Relaxed structures from a DFT study of Al(C2H5)(EtCp) adsorbed on Al/Ru-terminated RuAl(110)

They can include metastable forms and reference structures, such as a clean host or a free molecule. Learned potentials proposed many of the starting structures, and made any amorphous part.

A slab (Al57C9H14Ru56), relaxed in rev-vdW-DF2 with the first 56 atoms held:
136
Lattice="14.6617 0 0 -4.8872 12.0953 0 0 0 25" pbc="T T F"
Al 3.665 0 6
Al 10.996 0 6
Ru 1.222 0.864 6
Ru 8.553 0.864 6
Al 6.109 1.728 6
Al 13.44 1.728 6
Ru 3.665 2.592 6
Ru 10.996 2.592 6
Al 1.222 3.456 6
Al 8.553 3.456 6
Ru -1.222 4.32 6
Ru 6.109 4.32 6
Al 3.665 5.184 6
Al 10.996 5.184 6
Ru 1.222 6.048 6
Ru 8.553 6.048 6
Al -1.222 6.912 6
Al 6.109 6.912 6
Ru 3.665 7.776 6
Ru 10.996 7.776 6
Al 1.222 8.639 6
Al 8.553 8.639 6
Ru -1.222 9.503 6
Ru 6.109 9.503 6
Al -3.665 10.367 6
Al 3.665 10.367 6
Ru 1.222 11.231 6
Ru 8.553 11.231 6
Al 0 0 8.116
Al 7.331 0 8.116
Ru 4.887 0.864 8.116
Ru 12.218 0.864 8.116
Al 2.444 1.728 8.116
Al 9.774 1.728 8.116
Ru 0 2.592 8.116
Ru 7.331 2.592 8.116
Al 4.887 3.456 8.116
Al 12.218 3.456 8.116
Ru 2.444 4.32 8.116
Ru 9.774 4.32 8.116
Al 0 5.184 8.116
Al 7.331 5.184 8.116
Ru -2.444 6.048 8.116
Ru 4.887 6.048 8.116
Al 2.444 6.912 8.116
Al 9.774 6.912 8.116
Ru 0 7.776 8.116
Ru 7.331 7.776 8.116
Al -2.444 8.639 8.116
Al 4.887 8.639 8.116
Ru 2.444 9.503 8.116
Ru 9.774 9.503 8.116
Al 0 10.367 8.116
Al 7.331 10.367 8.116
Ru -2.444 11.231 8.116
Ru 4.887 11.231 8.116
Al 3.661 0 10.199
Ru 1.216 0.859 10.223
Ru 8.548 0.867 10.211
Al 6.104 1.73 10.21
Al 13.452 1.73 10.227
Ru 3.66 2.599 10.217
Ru 10.984 2.58 10.2
Al 1.22 3.44 10.234
Al 8.545 3.453 10.197
Ru -1.234 4.32 10.205
Ru 6.111 4.323 10.205
Al 3.676 5.188 10.203
Al 10.983 5.183 10.209
Ru 8.548 6.047 10.203
Ru 1.231 6.056 10.213
Al 6.115 6.917 10.209
Ru 3.676 7.783 10.207
Ru 11.002 7.762 10.225
Al 8.56 8.637 10.199
Ru -1.214 9.492 10.229
Ru 6.118 9.504 10.209
Al -3.664 10.362 10.206
Al 3.683 10.381 10.162
Ru 1.223 11.234 10.221
Ru 8.55 11.229 10.215
Al 6.105 12.091 10.21
Al -1.229 6.915 10.268
Al 1.206 8.628 10.267
Al 0.052 5.128 12.203
Al 14.642 -0.001 12.342
Ru 4.863 0.851 12.297
Ru 12.196 0.877 12.295
Al 2.432 1.733 12.328
Ru 7.341 2.598 12.304
Al 4.929 3.441 12.333
Al 12.191 3.469 12.27
Ru 2.533 4.321 12.317
Ru 9.732 4.291 12.275
Al 7.326 5.201 12.336
Ru 4.903 6.053 12.294
Al 9.774 6.884 12.319
Al 2.453 6.965 12.275
Ru 7.357 7.795 12.301
Al -2.458 8.661 12.312
Ru 9.754 9.503 12.298
Ru 2.523 9.565 12.31
Al -0.004 10.337 12.295
Al 7.301 10.391 12.346
Ru -2.45 11.244 12.304
Ru 4.84 11.206 12.296
Al 7.306 0.039 12.366
Al 9.772 1.701 12.351
Ru 0 2.592 12.388
Ru 12.2 6.046 12.43
Al 4.926 8.62 12.356
Ru -0.036 7.671 12.586
H 2.504 5.051 14.112
C -0.595 4.166 14.29
C 12.705 4.774 14.266
Al 1.315 8.907 14.28
H -0.404 3.088 14.507
C -1.77 6.198 14.477
C 0.343 5.173 14.624
C -0.322 6.475 14.643
H 11.871 4.235 14.729
C 1.761 4.861 14.978
H -2.504 6.81 15.007
H 1.841 3.792 15.222
H -0.032 7.173 15.436
H -0.367 10.981 15.747
H 2.437 6.774 15.802
C 2.349 5.718 16.1
H -1.1 9.434 16.188
C 1.103 9.402 16.19
H 3.358 5.366 16.356
C -0.251 10.103 16.405
H 1.933 10.087 16.434
H 1.206 8.541 16.871
H 1.719 5.669 17.002
H -0.368 10.456 17.442

A slab (Al57C9H14Ru56), relaxed in rev-vdW-DF2 with the first 56 atoms held:
136
Lattice="14.6617 0 0 -4.8872 12.0953 0 0 0 25" pbc="T T F"
Al 3.665 0 6
Al 10.996 0 6
Ru 1.222 0.864 6
Ru 8.553 0.864 6
Al 6.109 1.728 6
Al 13.44 1.728 6
Ru 3.665 2.592 6
Ru 10.996 2.592 6
Al 1.222 3.456 6
Al 8.553 3.456 6
Ru -1.222 4.32 6
Ru 6.109 4.32 6
Al 3.665 5.184 6
Al 10.996 5.184 6
Ru 1.222 6.048 6
Ru 8.553 6.048 6
Al -1.222 6.912 6
Al 6.109 6.912 6
Ru 3.665 7.776 6
Ru 10.996 7.776 6
Al 1.222 8.639 6
Al 8.553 8.639 6
Ru -1.222 9.503 6
Ru 6.109 9.503 6
Al -3.665 10.367 6
Al 3.665 10.367 6
Ru 1.222 11.231 6
Ru 8.553 11.231 6
Al 0 0 8.116
Al 7.331 0 8.116
Ru 4.887 0.864 8.116
Ru 12.218 0.864 8.116
Al 2.444 1.728 8.116
Al 9.774 1.728 8.116
Ru 0 2.592 8.116
Ru 7.331 2.592 8.116
Al 4.887 3.456 8.116
Al 12.218 3.456 8.116
Ru 2.444 4.32 8.116
Ru 9.774 4.32 8.116
Al 0 5.184 8.116
Al 7.331 5.184 8.116
Ru -2.444 6.048 8.116
Ru 4.887 6.048 8.116
Al 2.444 6.912 8.116
Al 9.774 6.912 8.116
Ru 0 7.776 8.116
Ru 7.331 7.776 8.116
Al -2.444 8.639 8.116
Al 4.887 8.639 8.116
Ru 2.444 9.503 8.116
Ru 9.774 9.503 8.116
Al 0 10.367 8.116
Al 7.331 10.367 8.116
Ru -2.444 11.231 8.116
Ru 4.887 11.231 8.116
Al 3.672 0.002 10.21
Al 11.006 0 10.217
Ru 8.567 0.846 10.222
Ru 1.225 0.861 10.209
Al 6.11 1.719 10.219
Al 13.447 1.727 10.204
Ru 3.671 2.589 10.216
Ru 11.009 2.599 10.205
Al 8.562 3.449 10.202
Al 1.226 3.453 10.206
Ru -1.218 4.312 10.211
Ru 6.117 4.313 10.213
Al 3.673 5.182 10.202
Al 10.999 5.186 10.209
Ru 1.224 6.045 10.226
Ru 8.553 6.046 10.21
Al -1.242 6.895 10.161
Al 6.105 6.91 10.202
Ru 3.65 7.783 10.233
Ru 10.988 7.775 10.207
Al 8.552 8.641 10.197
Ru -1.232 9.502 10.207
Ru 6.105 9.511 10.209
Al -3.673 10.363 10.208
Ru 1.23 11.221 10.22
Ru 8.557 11.234 10.203
Al 1.232 8.648 10.254
Al 3.658 10.356 10.271
Al 7.302 0.038 12.319
Ru 4.859 0.87 12.339
Ru 12.236 0.898 12.291
Al 2.431 1.739 12.335
Al 9.789 1.748 12.309
Ru 0.001 2.585 12.302
Ru 7.338 2.623 12.293
Al 4.891 3.46 12.341
Ru 2.457 4.33 12.297
Ru 9.776 4.32 12.3
Al 7.331 5.204 12.343
Ru -2.413 6.071 12.295
Ru 4.882 6.052 12.301
Al 2.435 6.938 12.333
Al 9.797 6.898 12.347
Ru -0.086 7.727 12.288
Ru 7.351 7.78 12.286
Al 4.915 8.64 12.287
Al -2.483 8.663 12.349
Ru 9.75 9.492 12.303
Al -0.004 10.344 12.27
Al 7.333 10.389 12.307
Ru -2.46 11.237 12.285
Al 9.765 12.085 12.343
Al 12.22 3.485 12.354
Al 0.01 5.152 12.36
Ru 4.906 11.259 12.412
Ru 2.452 9.56 12.585
Al 1.025 8.5 14.288
H 5.041 0.735 14.383
C 4.404 10.212 14.419
C 4.89 11.555 14.613
H 5.02 9.34 14.664
C 2.948 10.169 14.743
H -0.309 11.136 14.875
H 5.906 11.794 14.928
C 8.638 0.239 15.079
C 4.949 0.007 15.243
C 2.623 11.555 15.201
H 8.693 1.295 15.352
H 2.728 9.416 15.521
H 4.174 0.429 15.9
H 1.839 6.096 16.044
C 1.407 12.004 15.962
C 0.761 8.006 16.188
H -0.241 7.551 16.258
H 6.525 0.896 16.393
H 2.848 7.432 16.622
C 1.831 7.007 16.665
H 0.744 8.899 16.837
H 1.274 11.32 16.823
H 1.659 6.69 17.706

A slab (Al57C9H14Ru56), relaxed in rev-vdW-DF2 with the first 56 atoms held:
136
Lattice="14.6617 0 0 -4.8872 12.0953 0 0 0 25" pbc="T T F"
Al 3.665 0 6
Al 10.996 0 6
Ru 1.222 0.864 6
Ru 8.553 0.864 6
Al 6.109 1.728 6
Al 13.44 1.728 6
Ru 3.665 2.592 6
Ru 10.996 2.592 6
Al 1.222 3.456 6
Al 8.553 3.456 6
Ru -1.222 4.32 6
Ru 6.109 4.32 6
Al 3.665 5.184 6
Al 10.996 5.184 6
Ru 1.222 6.048 6
Ru 8.553 6.048 6
Al -1.222 6.912 6
Al 6.109 6.912 6
Ru 3.665 7.776 6
Ru 10.996 7.776 6
Al 1.222 8.639 6
Al 8.553 8.639 6
Ru -1.222 9.503 6
Ru 6.109 9.503 6
Al -3.665 10.367 6
Al 3.665 10.367 6
Ru 1.222 11.231 6
Ru 8.553 11.231 6
Al 0 0 8.116
Al 7.331 0 8.116
Ru 4.887 0.864 8.116
Ru 12.218 0.864 8.116
Al 2.444 1.728 8.116
Al 9.774 1.728 8.116
Ru 0 2.592 8.116
Ru 7.331 2.592 8.116
Al 4.887 3.456 8.116
Al 12.218 3.456 8.116
Ru 2.444 4.32 8.116
Ru 9.774 4.32 8.116
Al 0 5.184 8.116
Al 7.331 5.184 8.116
Ru -2.444 6.048 8.116
Ru 4.887 6.048 8.116
Al 2.444 6.912 8.116
Al 9.774 6.912 8.116
Ru 0 7.776 8.116
Ru 7.331 7.776 8.116
Al -2.444 8.639 8.116
Al 4.887 8.639 8.116
Ru 2.444 9.503 8.116
Ru 9.774 9.503 8.116
Al 0 10.367 8.116
Al 7.331 10.367 8.116
Ru -2.444 11.231 8.116
Ru 4.887 11.231 8.116
Al 3.657 0.002 10.202
Ru 1.213 0.871 10.213
Ru 8.549 0.872 10.211
Al 6.104 1.731 10.206
Al 13.43 1.735 10.202
Ru 3.659 2.596 10.216
Ru 10.983 2.584 10.205
Al 1.22 3.465 10.219
Al 8.546 3.457 10.205
Ru -1.238 4.339 10.222
Ru 6.105 4.323 10.209
Al 3.658 5.182 10.211
Al 10.986 5.183 10.217
Ru 8.548 6.045 10.202
Ru 1.213 6.059 10.22
Al 6.116 6.916 10.208
Ru 3.675 7.777 10.207
Ru 11 7.769 10.209
Al 8.553 8.638 10.197
Ru -1.207 9.496 10.233
Ru 6.117 9.504 10.207
Al -3.662 10.37 10.202
Al 3.686 10.384 10.161
Ru 1.219 11.235 10.226
Ru 8.552 11.233 10.21
Al 6.105 12.093 10.209
Al -1.214 6.924 10.27
Al 1.211 8.632 10.253
Ru 4.873 0.855 12.297
Ru 12.215 0.863 12.3
Al 2.438 1.725 12.341
Ru -0.009 2.563 12.293
Ru 7.328 2.599 12.302
Al 4.898 3.446 12.335
Al 12.201 3.435 12.31
Ru 2.469 4.314 12.34
Ru 9.756 4.286 12.292
Al 0.027 5.148 12.316
Al 7.339 5.194 12.343
Ru 4.904 6.042 12.286
Al 2.448 6.936 12.271
Al 9.771 6.892 12.306
Ru 7.355 7.787 12.303
Al -2.473 8.64 12.287
Al 4.926 8.617 12.349
Ru 9.754 9.5 12.286
Ru 2.529 9.553 12.288
Al 0.008 10.342 12.332
Al 7.307 10.382 12.347
Ru -2.439 11.227 12.3
Ru 4.856 11.209 12.295
Al 9.774 12.077 12.343
Al 7.32 0.032 12.36
Al 9.771 1.7 12.353
Ru 12.198 6.02 12.412
Ru -0.008 7.721 12.583
Al 1.416 8.782 14.288
H 2.258 4.447 14.383
C -1.965 7.098 14.411
C 12.196 5.762 14.612
C -0.51 7.128 14.742
H -2.574 7.977 14.65
H 11.176 5.535 14.927
H 2.733 6.137 14.878
C -1.336 4.973 15.085
C 2.356 5.173 15.244
C -0.201 5.74 15.204
H -1.403 3.918 15.361
H -0.289 7.881 15.52
H 3.128 4.745 15.901
C 1.011 5.28 15.964
H 0.632 11.225 15.989
C 1.672 9.298 16.182
H 2.681 9.736 16.258
H 0.772 4.294 16.394
H -0.41 9.919 16.575
C 0.614 10.326 16.625
H 1.152 5.961 16.826
H 1.664 8.418 16.848
H 0.776 10.658 17.663

A slab (Al57C9H14Ru56), relaxed in rev-vdW-DF2 with the first 56 atoms held:
136
Lattice="14.6617 0 0 -4.8872 12.0953 0 0 0 25" pbc="T T F"
Al 3.665 0 6
Al 10.996 0 6
Ru 1.222 0.864 6
Ru 8.553 0.864 6
Al 6.109 1.728 6
Al 13.44 1.728 6
Ru 3.665 2.592 6
Ru 10.996 2.592 6
Al 1.222 3.456 6
Al 8.553 3.456 6
Ru -1.222 4.32 6
Ru 6.109 4.32 6
Al 3.665 5.184 6
Al 10.996 5.184 6
Ru 1.222 6.048 6
Ru 8.553 6.048 6
Al -1.222 6.912 6
Al 6.109 6.912 6
Ru 3.665 7.776 6
Ru 10.996 7.776 6
Al 1.222 8.639 6
Al 8.553 8.639 6
Ru -1.222 9.503 6
Ru 6.109 9.503 6
Al -3.665 10.367 6
Al 3.665 10.367 6
Ru 1.222 11.231 6
Ru 8.553 11.231 6
Al 0 0 8.116
Al 7.331 0 8.116
Ru 4.887 0.864 8.116
Ru 12.218 0.864 8.116
Al 2.444 1.728 8.116
Al 9.774 1.728 8.116
Ru 0 2.592 8.116
Ru 7.331 2.592 8.116
Al 4.887 3.456 8.116
Al 12.218 3.456 8.116
Ru 2.444 4.32 8.116
Ru 9.774 4.32 8.116
Al 0 5.184 8.116
Al 7.331 5.184 8.116
Ru -2.444 6.048 8.116
Ru 4.887 6.048 8.116
Al 2.444 6.912 8.116
Al 9.774 6.912 8.116
Ru 0 7.776 8.116
Ru 7.331 7.776 8.116
Al -2.444 8.639 8.116
Al 4.887 8.639 8.116
Ru 2.444 9.503 8.116
Ru 9.774 9.503 8.116
Al 0 10.367 8.116
Al 7.331 10.367 8.116
Ru -2.444 11.231 8.116
Ru 4.887 11.231 8.116
Al 3.661 0.001 10.207
Ru 8.551 0.849 10.193
Ru 1.22 0.892 10.209
Al 6.119 1.733 10.212
Ru 3.676 2.59 10.215
Ru 11.008 2.575 10.239
Al 8.551 3.444 10.19
Al 1.225 3.458 10.247
Ru -1.198 4.306 10.225
Ru 6.115 4.321 10.207
Al 3.682 5.196 10.159
Al 11.002 5.188 10.203
Ru 8.553 6.043 10.21
Ru 1.217 6.055 10.227
Al -1.23 6.911 10.197
Al 6.108 6.912 10.213
Ru 3.662 7.777 10.208
Ru 10.986 7.784 10.209
Al 1.22 8.645 10.209
Al 8.538 8.636 10.2
Ru -1.224 9.506 10.212
Ru 6.092 9.5 10.196
Al -3.665 10.378 10.205
Al 3.654 10.362 10.207
Ru 1.216 11.236 10.209
Ru 8.531 11.243 10.23
Al 11.007 0.009 10.261
Al 13.436 1.726 10.275
Al -4.853 12.048 12.22
Al 7.329 0.018 12.341
Ru 4.894 0.853 12.296
Al 9.76 1.685 12.277
Al 2.447 1.752 12.302
Ru 7.366 2.608 12.306
Al 12.18 3.524 12.254
Ru 9.719 4.324 12.28
Ru 2.529 4.374 12.298
Al 0.003 5.15 12.331
Al 7.28 5.211 12.347
Ru 4.834 6.02 12.294
Ru -2.438 6.074 12.297
Al 9.771 6.887 12.346
Ru -0.019 7.766 12.295
Ru 7.331 7.784 12.306
Al 4.884 8.603 12.345
Al -2.442 8.654 12.34
Ru 2.438 9.513 12.308
Ru 9.775 9.461 12.286
Al 7.302 10.347 12.276
Al 0.007 10.357 12.347
Ru -2.423 11.232 12.31
Ru 4.847 11.182 12.297
Al 4.931 3.427 12.353
Al 2.422 6.95 12.36
Ru 12.221 0.87 12.638
Ru -0.013 2.524 12.588
Al 1.417 3.609 14.289
C 12.478 2.359 14.411
H -2.935 11.872 14.372
C 13.647 0.384 14.647
C 13.881 1.868 14.589
H 12.225 3.416 14.569
H 9.646 10.499 14.591
C 12.246 0.103 14.745
C 11.512 1.323 14.66
H 10.465 1.465 14.927
H 6.945 11.232 15.037
C 9.725 11.438 15.191
C -3.47 11.81 15.353
H -0.253 2.256 15.482
H 1.553 0.692 15.841
H -2.95 11.049 15.95
H 0.243 5.806 16.087
C 1.469 3.985 16.232
H 9.323 11.164 16.185
H 2.422 4.509 16.418
H -0.684 4.362 16.524
C 0.285 4.869 16.666
H 1.508 3.061 16.835
H 0.349 5.147 17.73

A slab (Al57C9H14Ru56), relaxed in rev-vdW-DF2 with the first 56 atoms held:
136
Lattice="14.6617 0 0 -4.8872 12.0953 0 0 0 25" pbc="T T F"
Al 3.665 0 6
Al 10.996 0 6
Ru 1.222 0.864 6
Ru 8.553 0.864 6
Al 6.109 1.728 6
Al 13.44 1.728 6
Ru 3.665 2.592 6
Ru 10.996 2.592 6
Al 1.222 3.456 6
Al 8.553 3.456 6
Ru -1.222 4.32 6
Ru 6.109 4.32 6
Al 3.665 5.184 6
Al 10.996 5.184 6
Ru 1.222 6.048 6
Ru 8.553 6.048 6
Al -1.222 6.912 6
Al 6.109 6.912 6
Ru 3.665 7.776 6
Ru 10.996 7.776 6
Al 1.222 8.639 6
Al 8.553 8.639 6
Ru -1.222 9.503 6
Ru 6.109 9.503 6
Al -3.665 10.367 6
Al 3.665 10.367 6
Ru 1.222 11.231 6
Ru 8.553 11.231 6
Al 0 0 8.116
Al 7.331 0 8.116
Ru 4.887 0.864 8.116
Ru 12.218 0.864 8.116
Al 2.444 1.728 8.116
Al 9.774 1.728 8.116
Ru 0 2.592 8.116
Ru 7.331 2.592 8.116
Al 4.887 3.456 8.116
Al 12.218 3.456 8.116
Ru 2.444 4.32 8.116
Ru 9.774 4.32 8.116
Al 0 5.184 8.116
Al 7.331 5.184 8.116
Ru -2.444 6.048 8.116
Ru 4.887 6.048 8.116
Al 2.444 6.912 8.116
Al 9.774 6.912 8.116
Ru 0 7.776 8.116
Ru 7.331 7.776 8.116
Al -2.444 8.639 8.116
Al 4.887 8.639 8.116
Ru 2.444 9.503 8.116
Ru 9.774 9.503 8.116
Al 0 10.367 8.116
Al 7.331 10.367 8.116
Ru -2.444 11.231 8.116
Ru 4.887 11.231 8.116
Al 3.661 -0.001 10.199
Ru 1.216 0.859 10.223
Ru 8.548 0.867 10.211
Al 6.104 1.729 10.21
Al 13.452 1.73 10.227
Ru 3.66 2.599 10.217
Ru 10.984 2.58 10.2
Al 1.22 3.44 10.235
Al 8.545 3.453 10.197
Ru -1.234 4.32 10.205
Ru 6.111 4.323 10.205
Al 3.676 5.187 10.203
Al 10.983 5.183 10.209
Ru 8.548 6.047 10.203
Ru 1.231 6.055 10.213
Al 6.115 6.917 10.209
Ru 3.677 7.783 10.207
Ru 11.002 7.762 10.225
Al 8.56 8.637 10.199
Ru -1.214 9.492 10.229
Ru 6.118 9.504 10.209
Al -3.664 10.362 10.206
Al 3.684 10.381 10.162
Ru 1.223 11.234 10.221
Ru 8.55 11.229 10.215
Al 6.105 12.091 10.21
Al -1.228 6.915 10.268
Al 1.206 8.628 10.267
Al 0.052 5.128 12.203
Al 14.642 -0.001 12.342
Ru 4.863 0.85 12.297
Ru 12.196 0.877 12.295
Al 2.432 1.733 12.327
Ru 7.341 2.598 12.304
Al 4.929 3.44 12.333
Al 12.191 3.469 12.269
Ru 2.533 4.32 12.317
Ru 9.732 4.291 12.275
Al 7.326 5.201 12.336
Ru 4.904 6.053 12.295
Al 9.774 6.884 12.319
Al 2.453 6.965 12.275
Ru 7.357 7.795 12.301
Al -2.458 8.661 12.312
Ru 9.755 9.503 12.298
Ru 2.524 9.565 12.309
Al -0.003 10.336 12.296
Al 7.301 10.391 12.346
Ru -2.45 11.243 12.304
Ru 4.84 11.206 12.296
Al 7.306 0.038 12.366
Al 9.772 1.701 12.351
Ru 0 2.592 12.387
Ru 12.201 6.046 12.43
Al 4.926 8.62 12.356
Ru -0.035 7.67 12.587
H 2.503 5.051 14.112
C -0.597 4.165 14.292
C 12.704 4.773 14.267
Al 1.318 8.903 14.281
H -0.406 3.087 14.507
C -1.77 6.198 14.477
C 0.343 5.171 14.624
C -0.322 6.474 14.642
H 11.869 4.236 14.729
C 1.76 4.858 14.977
H -2.503 6.811 15.007
H 1.84 3.788 15.218
H -0.032 7.172 15.436
H 2.436 6.767 15.808
H -0.282 11.034 15.758
C 2.348 5.71 16.103
C 1.121 9.394 16.194
H -1.078 9.515 16.186
H 3.357 5.357 16.357
H 1.977 10.043 16.445
C -0.204 10.148 16.409
H 1.187 8.526 16.869
H 1.718 5.658 17.004
H -0.31 10.498 17.449

A slab (Al57C9H14Ru56), relaxed in rev-vdW-DF2 with the first 56 atoms held:
136
Lattice="14.6617 0 0 -4.8872 12.0953 0 0 0 25" pbc="T T F"
Al 3.665 0 6
Al 10.996 0 6
Ru 1.222 0.864 6
Ru 8.553 0.864 6
Al 6.109 1.728 6
Al 13.44 1.728 6
Ru 3.665 2.592 6
Ru 10.996 2.592 6
Al 1.222 3.456 6
Al 8.553 3.456 6
Ru -1.222 4.32 6
Ru 6.109 4.32 6
Al 3.665 5.184 6
Al 10.996 5.184 6
Ru 1.222 6.048 6
Ru 8.553 6.048 6
Al -1.222 6.912 6
Al 6.109 6.912 6
Ru 3.665 7.776 6
Ru 10.996 7.776 6
Al 1.222 8.639 6
Al 8.553 8.639 6
Ru -1.222 9.503 6
Ru 6.109 9.503 6
Al -3.665 10.367 6
Al 3.665 10.367 6
Ru 1.222 11.231 6
Ru 8.553 11.231 6
Al 0 0 8.116
Al 7.331 0 8.116
Ru 4.887 0.864 8.116
Ru 12.218 0.864 8.116
Al 2.444 1.728 8.116
Al 9.774 1.728 8.116
Ru 0 2.592 8.116
Ru 7.331 2.592 8.116
Al 4.887 3.456 8.116
Al 12.218 3.456 8.116
Ru 2.444 4.32 8.116
Ru 9.774 4.32 8.116
Al 0 5.184 8.116
Al 7.331 5.184 8.116
Ru -2.444 6.048 8.116
Ru 4.887 6.048 8.116
Al 2.444 6.912 8.116
Al 9.774 6.912 8.116
Ru 0 7.776 8.116
Ru 7.331 7.776 8.116
Al -2.444 8.639 8.116
Al 4.887 8.639 8.116
Ru 2.444 9.503 8.116
Ru 9.774 9.503 8.116
Al 0 10.367 8.116
Al 7.331 10.367 8.116
Ru -2.444 11.231 8.116
Ru 4.887 11.231 8.116
Al 3.683 0.009 10.157
Al 10.989 0.002 10.217
Ru 1.211 0.871 10.211
Ru 8.548 0.862 10.212
Al 6.104 1.724 10.22
Al 13.427 1.732 10.2
Ru 3.667 2.598 10.207
Ru 10.983 2.598 10.211
Al 8.54 3.448 10.197
Al 1.226 3.456 10.203
Ru -1.222 4.317 10.209
Ru 6.111 4.32 10.216
Al 3.678 5.191 10.2
Al 11.011 5.195 10.21
Ru 1.232 6.045 10.212
Ru 8.559 6.036 10.219
Al 6.114 6.912 10.219
Ru 3.666 7.785 10.213
Al 1.209 8.624 10.215
Al 8.534 8.622 10.153
Ru 6.108 9.505 10.21
Al -3.672 10.381 10.222
Al 3.675 10.373 10.19
Ru 1.231 11.222 10.214
Ru 8.547 11.242 10.212
Al -1.212 6.908 10.291
Ru 11.008 7.795 10.255
Ru -1.24 9.494 10.253
Al 7.289 0.025 12.348
Ru 4.822 0.806 12.298
Ru 12.231 0.878 12.305
Al 9.78 1.705 12.345
Al 2.426 1.789 12.343
Ru -0.008 2.576 12.289
Ru 7.343 2.599 12.311
Al 4.905 3.418 12.346
Al 12.206 3.454 12.326
Ru 2.471 4.338 12.291
Ru 9.748 4.293 12.278
Al 0.024 5.163 12.289
Ru 4.884 6.027 12.309
Al 2.458 6.934 12.329
Ru 7.408 7.808 12.302
Al 4.934 8.609 12.342
Ru 2.491 9.523 12.277
Ru 9.668 9.469 12.271
Al 0.026 10.301 12.327
Al 7.268 10.409 12.348
Ru 4.845 11.221 12.313
Ru -2.402 11.314 12.291
Al 9.78 12.072 12.332
Al 7.327 5.208 12.358
Ru -2.424 6.016 12.433
Al 9.828 6.87 12.36
Al -2.438 8.633 12.411
Ru 0.022 7.752 12.478
Al -3.542 10.137 14.222
C -1.607 6.046 14.481
C -2.725 6.94 14.495
C -0.369 6.863 14.481
C -0.708 8.26 14.589
C -2.229 8.361 14.686
H -0.172 11.168 14.765
H -1.626 5.055 14.94
H 0.543 6.471 14.941
H 10.978 6.657 14.936
H 1.203 9.047 15.191
C 0.15 9.12 15.512
H -2.511 8.713 15.703
C -0.238 10.583 15.699
H 9.783 11.64 15.765
H 8.619 9.383 15.938
C -4.303 10.719 15.965
H -1.266 10.693 16.076
H 0.433 11.062 16.428
H 0.1 8.636 16.51
C 9.454 9.653 16.604
H -3.495 11.01 16.659
H 10.004 8.723 16.824
H 9.02 10.001 17.555

A slab (Al57C9H14Ru56), relaxed in rev-vdW-DF2 with the first 56 atoms held:
136
Lattice="14.6617 0 0 -4.8872 12.0953 0 0 0 25" pbc="T T F"
Al 3.665 0 6
Al 10.996 0 6
Ru 1.222 0.864 6
Ru 8.553 0.864 6
Al 6.109 1.728 6
Al 13.44 1.728 6
Ru 3.665 2.592 6
Ru 10.996 2.592 6
Al 1.222 3.456 6
Al 8.553 3.456 6
Ru -1.222 4.32 6
Ru 6.109 4.32 6
Al 3.665 5.184 6
Al 10.996 5.184 6
Ru 1.222 6.048 6
Ru 8.553 6.048 6
Al -1.222 6.912 6
Al 6.109 6.912 6
Ru 3.665 7.776 6
Ru 10.996 7.776 6
Al 1.222 8.639 6
Al 8.553 8.639 6
Ru -1.222 9.503 6
Ru 6.109 9.503 6
Al -3.665 10.367 6
Al 3.665 10.367 6
Ru 1.222 11.231 6
Ru 8.553 11.231 6
Al 0 0 8.116
Al 7.331 0 8.116
Ru 4.887 0.864 8.116
Ru 12.218 0.864 8.116
Al 2.444 1.728 8.116
Al 9.774 1.728 8.116
Ru 0 2.592 8.116
Ru 7.331 2.592 8.116
Al 4.887 3.456 8.116
Al 12.218 3.456 8.116
Ru 2.444 4.32 8.116
Ru 9.774 4.32 8.116
Al 0 5.184 8.116
Al 7.331 5.184 8.116
Ru -2.444 6.048 8.116
Ru 4.887 6.048 8.116
Al 2.444 6.912 8.116
Al 9.774 6.912 8.116
Ru 0 7.776 8.116
Ru 7.331 7.776 8.116
Al -2.444 8.639 8.116
Al 4.887 8.639 8.116
Ru 2.444 9.503 8.116
Ru 9.774 9.503 8.116
Al 0 10.367 8.116
Al 7.331 10.367 8.116
Ru -2.444 11.231 8.116
Ru 4.887 11.231 8.116
Ru 1.214 0.861 10.201
Ru 8.544 0.876 10.218
Al 6.092 1.718 10.214
Al 13.437 1.722 10.217
Ru 3.67 2.603 10.199
Ru 10.998 2.588 10.216
Al 1.213 3.448 10.21
Al 8.568 3.463 10.199
Ru -1.219 4.306 10.216
Ru 6.126 4.315 10.21
Al 3.685 5.186 10.198
Al 11.006 5.186 10.22
Ru 1.236 6.038 10.212
Ru 8.562 6.05 10.214
Al -1.242 6.893 10.153
Al 6.118 6.909 10.215
Ru 3.671 7.767 10.213
Ru 10.99 7.786 10.22
Al 1.232 8.629 10.221
Al 8.543 8.633 10.187
Ru 6.107 9.499 10.209
Al -3.655 10.379 10.215
Al 3.68 10.385 10.153
Ru 8.543 11.218 10.203
Al 6.098 12.093 10.218
Al 3.658 0.005 10.291
Ru -1.206 9.504 10.261
Ru 1.208 11.216 10.262
Ru 12.199 0.873 12.306
Al 2.435 1.758 12.251
Ru -0.011 2.576 12.337
Ru 7.352 2.62 12.281
Al 4.904 3.463 12.324
Al 12.214 3.487 12.349
Ru 2.462 4.347 12.276
Ru 9.774 4.314 12.31
Al 0.019 5.119 12.342
Al 7.337 5.205 12.346
Ru 4.885 6.037 12.306
Ru -2.379 6.11 12.304
Al 2.44 6.941 12.33
Ru -0.06 7.686 12.269
Ru 7.375 7.785 12.311
Ru 2.55 9.533 12.283
Ru 9.718 9.483 12.276
Al 7.276 10.395 12.336
Ru 4.798 11.2 12.303
Al 9.739 12.07 12.29
Al 7.268 0.049 12.363
Al 9.766 1.708 12.358
Al 9.822 6.888 12.358
Al 4.95 8.6 12.351
Al -2.477 8.716 12.366
Al -0.019 10.376 12.404
Ru 4.847 0.908 12.456
Ru -2.498 11.292 12.46
Al 1.08 8.842 14.202
H 0.412 1.859 14.333
C 3.96 0.816 14.498
C -1.704 10.683 14.465
C -2.156 12.055 14.527
C 0.236 12.073 14.495
C -0.196 10.627 14.629
H -2.294 9.892 14.938
H 6.059 0.293 14.96
H 3.955 1.805 14.962
C 0.974 1.739 15.304
H 1.734 2.532 15.35
H -4.118 11.678 15.316
C 1.564 0.339 15.426
H 0.054 10.259 15.647
H 2.201 7.231 15.814
H -0.272 6.673 16.044
C 1.452 8.027 15.975
H 0.232 1.924 16.094
H 1.939 0.239 16.466
H 1.942 8.78 16.619
C 0.201 7.455 16.659
H -0.565 8.229 16.834
H 0.434 7.01 17.64
